monoclinic ZrO₂, N–Cl defect pair (N(O)–Cl(O)), charge -1, spin 1/2, on the O site with 4 Zr at a mean 2.21 Å and the O site with 3 Zr at a mean 2.09 Å, about C1 symmetry, nucleus: Zr with 7 O at 2.06 to 2.28 Å, 3.11 Å from the atom with the most spin by r2SCAN on HSE06 geometries (remark: hardly checked against measurements for such a metal; much of the isotropic part may be the PAW potential's error; the isotropic part is numerically unsure by about 3 MHz; the orbital term is left out, and may be large; the isotropic part lacks core polarization; in a test radical the isotropic part was over 25% off the all-electron value) => ⁹¹Zr isotropic hyperfine coupling constant 28.3 MHz